Computed values

In2Ga3Al2As7 in #160 | HISS | calculated band gap 1.17 eV